Simulation summary

At the rev-vdW-DF2 level, the reaction Mo(HBr)NBr* → MoNBr* + HBr* on Mo/N-terminated β-Mo2N(001) shows a d<sub>TS</sub>(Mo-Br), breaking bond of 3.10 Å, a magnitude of the TS imaginary frequency with the slab atoms held fixed of 43 cm-1, a net atomic Bader charges summed over the adsorbate in the transition state of -0.95 e and a zero-point vibrational energy correction to the forward reaction barrier of -0.02 eV.
According to rev-vdW-DF2, *MoO<sub>2</sub>Br → *MoO<sub>2</sub> + *Br on Mo<sub>3</sub>Si(110) (Si-terminated) has a d<sub>TS</sub>(Mo-Br), breaking bond of 3.27 Å, a magnitude of the TS imaginary frequency with the slab atoms held fixed of 71 cm-1, a net atomic Bader charges summed over the adsorbate in the transition state of -1.19 e and a zero-point vibrational energy correction to the forward reaction barrier of -0.02 eV.